Computed values

| Crystal | Symmetry | System | Functional | Remark | Result | lab value |
|---|---|---|---|---|---|---|
| TaN | #194 | - | r2SCAN meta-GGA | doubtful | mean Fermi speed 5.007 10⁵ m/s | - |
| ZrCa6O8 | #225 | - | DFT (PBE) | doubtful: it includes the strain energy of another functional's geometry | formation enthalpy -3.02 eV atom⁻¹ | - |
| AlScN2 | #12 | +0.8% biaxial strain parallel to (010) | MACE-MPA-0+D3(BJ) (machine-learned potential) | - | E_strain 1.975 meV/atom; average in-plane normal stress (+ tensile, − compressive) 3.967 GPa | - |
| HgCd3Se2Te2 | #25 | -3% biaxial strain parallel to (001) | Stillinger-Weber (force field) | - | V/N 29.8 Å^3/atom | - |
| cubic diamond (C) | - | +0.5% biaxial strain parallel to (001) | DFT (PBE) | - | lowest optical-branch frequency at the BZ center (negative for an imaginary mode) 1278 cm⁻¹; direction-averaged optical dielectric constant 5.872; long-wavelength refractive index n∞ averaged over polarisation directions 2.423; birefringence Δn (ne − no) -0.015 | unstrained C (diamond, Fd-3m): electronic permittivity = 5.66 (square of optical refractive index), refractive index = 2.42 (average index); unstrained C (graphite, P63/mmc): size of the birefringence = 0.5 (single crystal) |
| AlGa2P3 | #119 | at the lattice parameters of Ga2AlAs3 | DFT (PBEsol) | - | B0 49 GPa | - |
| Cd4SeTe3 | #156 | +2% biaxial strain parallel to (0001) | bond-order (force field) | without LO-TO splitting | ω_max(Γ) 203 cm⁻¹ | - |
| HfSiC2 | #160 | biaxially strained by +3% in the (0001) plane, cell otherwise fixed | SevenNet-l3i5+D3(BJ) (machine-learned potential) | - | E_strain 27.02 meV/atom; average in-plane normal stress (+ tensile, − compressive) 10.35 GPa | - |
| Sc2Ge2S5 | #164 | - | DFT (PBE) | - | CBM effective mass 0.37 m0 | - |
| Hf2SnBaO6 | #25 | - | RPBE | doubtful | harmonic mean of the directional hole effective masses 2.346 m0 | - |
| Al6GaSbAs6 | #8 | - | GFN1-xTB (tight binding) | without LO-TO splitting | ω_max(Γ) 372 cm⁻¹ | - |
| Fe2AsSb | #38 | +3% biaxial strain parallel to (001) | DFT (PBE) | - | magnetic moment per atom 0.59 Bohr magnetons per atom | - |
| AlScP2 | #156 | - | HSE06 hybrid DFT | - | calculated energy band gap 2.53 eV | - |
| PbAs2Se2Te2 | #166 | at the lattice parameters of PbAs2S2Te2 | r2SCAN+rVV10 | without LO-TO splitting | ω_max(Γ) 223 cm⁻¹ | - |
| Mn6Mo4Zr3B | #194 | - | DFT (PBE) | - | maximum local spin moment 2.650 μ_B | - |
| Ge3Hf3N8 | P-6 | - | HSE06@PBE | - | calculated direct band gap 2.754 eV | - |
| Pt3GeSi | #63 | - | r2SCAN meta-GGA | - | a-axis lattice constant 3.266 angstrom; unit-cell edge length b 12.30 angstrom; unit-cell edge length c 7.721 angstrom; D_calc 14.69 g/cc; average nearest-neighbor distance 2.550 angstrom; d_min(Ge–first shell) 2.569 angstrom | - |
| Ni3CoSi8 | #47 | +1% biaxial strain parallel to (001) | r2SCAN meta-GGA | - | electronic density of states near the Fermi level (within about 0.4 eV) 0.161 states/eV per atom; E_strain 2.475 meV/atom; average in-plane normal stress (+ tensile, − compressive) 3.091 GPa | - |
| Hf2SnSiO8 | #3 | - | HSE06@PBE | - | calculated energy band gap 5.43 eV | - |
| AlGa3O6 | #8 | +2% [001] uniaxial strain, lateral dimensions fixed | SevenNet-0+D3(BJ) (machine-learned potential) | - | E_strain 3.922 meV/atom; uniaxial stress σ (positive in tension) 5.958 GPa | - |
| WNb | #221 | - | DFT (PBEsol) | - | V/N 16.5 Å^3/atom | - |
| Ga3P2As | #156 | at the lattice parameters of Al3P2As | DFT (PBEsol) | - | average nearest-neighbor distance 2.379 angstrom; ⟨dNN⟩ (Ga site, 4-fold coordination) 2.398 angstrom | - |
| NbTaAl2Pb4O12 | #139 | - | r2SCAN+rVV10 | - | B0 197 GPa | - |
| GaB2N2Sb | #8 | - | PET-OMAD-S (machine-learned potential) | - | formation enthalpy -0.43 eV atom⁻¹ | - |